Hg16Zn8CSe24 [P1], no spin by r2SCAN+rVV10 => ΔEf -0.31 eV atom⁻¹
Hf2Al4C5 [R-3m] by r²SCAN => volume per atom 11.8 A^3/atom
BaSrMgTeO6(111) slab [F-43m] by HSE06, as a correction to r2SCAN (remark: from the mean of two faces 0.5 eV apart; about 2.2 eV more on a face of like energy) => EA (HSE06) 0.76 eV, ionization energy (HSE06) 5.09 eV
Hf5MoN6 [C2/m] by GGA-PBEsol => volume per atom 11.2 A^3/atom
Ba2S3 [I41md] by HSE => calculated minimum direct band gap 2.57 eV
PrInO3 [Pnma] by r²SCAN => shear modulus μ 65 GPa, elastic modulus 171 GPa
La2O2Se(01-11) slab [P-3m1] by r²SCAN (remark: on (01−11), next to La and O) => activation barrier Ea for dissociative adsorption of H2(g) calculated with the r2SCAN functional 0.74 eV, DFT-r2SCAN reaction barrier for H2 dissociation from the adsorbed molecular precursor 0.82 eV, transition-state energy ETS for dissociative adsorption of H2 (r²SCAN) 0.74 eV, r²SCAN co-adsorption energy of adjacent H2 fragments 0.63 eV
TiW3 [Fm-3m], Zn interstitial defect (Zn_{i}) by r²SCAN => binding energy of a single interstitial Zn atom -6.76 eV, single-Zn insertion potential -3.38 V, relaxation volume Ω_rel of an interstitial zinc atom 20.8 Å³, M_tot(host cell + one Zn atom) − M_tot(host cell) 0.00 μB
YNi6Ge4 [P-6m2] by r²SCAN => average energy of a set of vacancies 1.14 eV
beta-MgPd3(111) slab, sites: 2 by RPA, on RPBE's structures => CO adsorption energy (RPA) -1.55 eV
Fe3(PO4)2(OH)3 [Pbcn] by r2SCAN+U => calculated minimum direct band gap 2.45 eV
delafossite CuScO2 [R-3m] by r²SCAN => magnetic moment per atom 0.00 μB per atom
Zr2PSe2(0001) slab [P63mc] by r2SCAN+rVV10 => surface energy σ 0.17 J/m^2
AgIn3Sb2Te2 [P-4m2] by r²SCAN => volume per atom 34.7 A^3/atom
Hf4BN2(0001) slab [R-3m] by r²SCAN (remark: on (0001), with the saddle 2.63 eV below the gas) => activation barrier Ea for dissociative adsorption of CO(g) calculated with the r2SCAN functional 0.00 eV
Sc2HfN [Immm] by r2SCAN+rVV10 => magnetic moment per atom 0.00 μB per atom
ordered ZnSiAs0.5P1.5(11-1) slab [C2] by r²SCAN => surface energy σ 0.92 J/m^2
Bi7RhSi8O28 [P1] by HSE => calculated band gap Eg 3.47 eV
Ba16PrAg8Sc7O32 [I4/mmm] by r²SCAN => volume per atom 18.4 A^3/atom
TlAlTe2 [I4/mcm], temperature: 300, doping: 20 by r2SCAN with spin-orbit coupling => electron m*_cond at n = 10²⁰ cm⁻³ and 300 K 0.47 m0, doping-optimized n-type power factor at 300 K for a 10 fs scattering time 3.1 μW/(cm K²), peak thermoelectric power factor (PF) for electrons along the most favorable axis at 300 K with a constant relaxation time of 10 fs 5.0 μW/(cm K²), hole conductivity effective mass m*c (p = 10²⁰ cm⁻³, T = 300 K) 0.76 m0, (S²σ)_max for hole doping (CRTA, τ = 10 fs, T = 300 K) 11.1 μW/(cm K²), p-type PF_max (best axis, 300 K, τ = 10 fs) 22.8 μW/(cm K²)
inverse Heusler Mn2RuSi by r²SCAN => volumetric mass density 8.14 g/cm3, signed distance to the hull of all other phases (positive above) 52 meV atom⁻¹, atomization energy per atom 4.72 eV atom⁻¹, DOS(EF) 0.37 per eV per atom
CuMg2InS4 [Pmn21] by derived from HSE06, and from the study of self-trapping (r2SCAN, with the carrier's self-interaction removed), with any spin-orbit correction => calculated Eg (incl. any SOC shift) − STH level depth 2.27 eV
AgCuInGaTe4 [I-4] by HSE => calculated minimum direct band gap 1.11 eV
Tl2BaSe2 [R-3m] by r2SCAN+rVV10 => ΔEf -1.21 eV atom⁻¹